Crystal & Space group & System & Theory & Remark & Result & measured \\
\hline
(11-20)-oriented MgY2C2 surface & P-6m2, no. 187 & 5.6 Å thick film & DFT-LDA & - & average DOS within approximately ±0.2 eV of the Fermi level 0.539 states/eV per atom & - \\
barium tungsten oxide & I4_1/amd, no. 141 & - & DFT (PBE) & - & E_form -2.74 eV per atom & BaWO4 (I41/a): formation enthalpy -1703 kJ/mol (298 K) \\
FeCrSi2 & P2_1, no. 4 & - & DFT (PBE) & - & calculated Eg 0.00 eV & - \\
pyrite-type gold diantimonide & - & Au-site Li, on 1 of 8 sublattice sites & DFT-LDA & - & substitution energy E_sub -0.04 eV & - \\
(010)-oriented ordered Ta0.5Nb0.5As surface & Imm2, no. 44 & 3.4 Å thick film & LAK & - & valence band maximum below the vacuum level 4.94 eV & - \\
ordered Ba0.5Sr0.5Hf0.5Zr0.5O3 & P2/m, no. 10 & - & DFT (PBE) & - & E_form -3.29 eV per atom & - \\
Ba2TiNbO6 & Cmmm, no. 65 & O-site N (next to 2 Ti), on 1 of 18 sublattice sites & r2SCAN+D3(BJ) & - & average DOS within approximately ±0.4 eV of the Fermi level 0.191 states/eV per atom & - \\
NbAlN2 & P-3m1 & (11-20) surface, 5.8 Å film & MACE-MPA-0 (machine-learned potential) & - & surface energy per unit area 1.90 J m⁻² & - \\
BiSi2TaO8 & I-4m2, no. 119 & - & DFT-LDA & - & mh* (harmonic average over directions) 0.586 m0 & - \\
ordered In0.25Al0.75P0.25As0.75 & Cm, no. 8 & In-site Sn, on 1 of 4 sublattice sites & DFT (PBEsol) & doubtful & substitution energy E_sub 0.93 eV & - \\
Mn2SSe & R-3m & I substituting for Se, 1 in 7 & DFT (PBEsol) & - & unit-cell edge length a 3.659 angstrom; length of lattice vector c 17.85 angstrom; mean dopant–neighbour distance over the 6 closest atoms 2.925 angstrom; relative variation of the volume per atom 0.698 % & - \\
(110)-oriented Nb2CN surface & P4/mmm, no. 123 & 8.8 Å thick film & DFT (PBEsol) & - & work function 3.46 eV & - \\
AuGa2 & - & (111) film, about 7 Å thick, with Al for the outermost Ga & PBEsol+SOC & - & work function 4.24 eV & - \\
bcc Fe & Im-3m & (111) surface, 9.8 Å film & DFT (PBE) & - & total magnetic moment per atom 2.38 μ_B/atom & - \\
(11-20)-oriented titanium monoaluminide surface & P-6m2, no. 187 & 8.5 Å thick film & r2SCAN meta-GGA & - & average DOS within approximately ±0.2 eV of the Fermi level 0.760 states/eV per atom & - \\
thallium(I) metavanadate & Pbcm, no. 57 & O-site N (site 3 of 3), on 1 of 24 sublattice sites & r2SCAN meta-GGA & - & total magnetic moment per cell 1 μB; highest spin moment of any atom 0.373 μB & - \\
MoReS2Se2 & P1 & neutral Se vacancy (site 4 of 4), 24-atom cell & PBE+D3(BJ) & doubtful: the cells may differ in a second way, such as a distortion that only some of them made, so their differences needn't come from the stated change & mean radial displacement of the defect's first coordination shell (positive outward) -0.074 angstrom; largest atomic shift in the host crystal 0.288 angstrom & - \\
ordered Pb3Cd0.5Hg0.5SeTe3 & Imm2, no. 44 & - & r2SCAN meta-GGA & doubtful: the gap is so narrow that the bands may be inverted & me* 0.20 m0 & - \\
(111)-oriented L12 Pd3Fe surface & - & 4.4 Å thick film & DFT (PBEsol) & - & surface energy per unit area 1.74 J m⁻² & - \\
(110)-oriented BeAlB surface & F-43m, no. 216 & 7.0 Å thick film & PBE+D3(BJ) & - & calculated Eg 0.00 eV & - \\
(100)-oriented sodium iron arsenide surface & P4/nmm, no. 129 & 5.9 Å thick film & DFT (PBE) & - & mean nearest-neighbour (NN) spacing 2.568 angstrom; film thickness measured between the outermost atomic centers 4.710 angstrom; shortest interatomic distance 2.312 angstrom & - \\
Cd3SSe2 & P3m1 & - & DFT (PBEsol) & - & unit-cell edge length a 4.247 angstrom; length of lattice vector c 20.79 angstrom & - \\
(100)-oriented MgW surface & Cmmm, no. 65 & 8.4 Å thick film & DFT-LDA & doubtful: it includes the strain energy of another functional's geometry & surface energy per unit area 2.20 J m⁻² & - \\
GaAl2 & C2/m, no. 12 & - & DFT (PBEsol) & - & volume per atom 16.7 Å^3/atom & - \\